Simulation summary

Within HISS, oxygen vacancy with incorporated hydrogen near the interface between amorphous Al2O3 and the amorphous In3GaZn2O8 beneath it (d_int = 0.4 Å (in a-Al2O3, from interface #1)) (remark: one site in one model; a lower structure may be missing; the passivant doesn't stay bonded at the defect; includes a wider rearrangement of the stack; its depth differs with its charge; not checked against measurements) is found to have a binding energy (positive if bound) relative to a free H atom (Fermi level at the VBM of amorphous In3GaZn2O8) of 5.61 eV, a binding energy (positive if bound) relative to a free H atom (Fermi level at mid-gap of amorphous In3GaZn2O8) of 4.02 eV and a binding energy (positive if bound) relative to a free H atom (Fermi level at the CBM of amorphous In3GaZn2O8) of 2.43 eV.
Within r2SCAN on HSE06 geometries, a Ga vacancy in zinc-blende GaP (No. 216) (charge -1, spin 1, about C3v symmetry, nucleus: Ga with 4 P at 2.34 to 2.37 Å, 2.34 Å from the atom with the most spin, mean of 3 alike) is found to have a net spin on the atom (in its Voronoi cell) of 0.004 electrons.
OH⁺ formation by elimination of neutral GaF from gas-phase GaF(OH)⁺ was studied in ωB97M-V//ωB97X-D3(BJ) (remark: not checked against measurements), where its dissociation energy at 0 K equals 6.30 eV.
Within r2SCAN-D4//ωB97X-D3(BJ), Mo–F bond cleavage on electron attachment to gas-phase MoF giving F⁻ and neutral Mo (remark: not checked against measurements) is found to have a thermochemical threshold energy at 0 K of 1.54 eV.
Ge-site C in ordered GeSe0.75S0.25 (No. 2) (alloy with ordered site occupancy, 2i crystallographic site with 3 adjacent selenium atoms, 2.55 Å away on average) was studied in HSE06 hybrid DFT, where its zero phonon line (electron capture at charge +1) equals 0.81 eV, its relaxation energy (electron capture at charge +1) equals 0.36 eV, its mean phonon energy (electron capture at charge +1) equals 19 meV, its lower bound on the Huang Rhys factor (electron capture at charge +1) equals 18.6, its classical barrier to nonradiative capture (electron capture at charge +1) equals 0.14 eV and its emission peak if radiative (electron capture at charge +1) equals 0.45 eV.
The reaction MoO2Cl2 → MoO2Cl* + Cl* at a full inhibitor layer of butanoic acid (bound by nPrCOOH → C4H7O* + O* + ½ H2; 3.9 per nm²) on bare Mo(110) (1.54 nm² cell, gas at 10 Pa) was studied in transition-state theory on optB88-vdW//r2SCAN+rVV10 (remark: not checked against measurements; a lower path may exist; from a constrained structure, not a true saddle; the inhibitors move aside, over an unknown barrier; the product can fall back, so it assumes a further step that takes 1 s; the top may be a constrained point on the way into the layer; with estimated vibrations), where its log10 of the net rate per site in s⁻¹, ignoring competing reactions (250 °C) equals -2.1, its log10 of the net rate per site in s⁻¹, ignoring competing reactions (400 °C) equals -4.8 and its log10 of the net rate per site in s⁻¹, ignoring competing reactions (550 °C) equals -6.5.
Within r2SCAN+rVV10, La substituting for Zr paired with an O vacancy at the 180° domain wall on (010) in polar orthorhombic (Pca2₁) ZrO2 (Pbca-like wall with tetragonal mode reversed and polar layers in registry, q = +1, defect pair at (0, 0, 0) and (-0.25, -0.25, -0.25) in the nonpolar parent cell, 3-fold coordinated O site, one pair per 54 Å² of wall) (remark: the defect changes its form as the wall passes) is found to have a shortest bond of La (at its best place at the wall) of 2.32 Å, a Bader charge of La (at its best place at the wall) of 2.15 e, a shortest bond of La (in its preferred domain) of 2.33 Å and a Bader charge of La (in its preferred domain) of 2.15 e.
Within ωB97M-V//PBE0-D3(BJ), the gas-phase reaction Zn(C2H5)(dmap) → Zn(dmap) + C2H5 (dmap: 1-dimethylamino-2-propoxide) (remark: not checked against measurements) is found to have a reaction enthalpy at 298 K of 290.5 kJ/mol.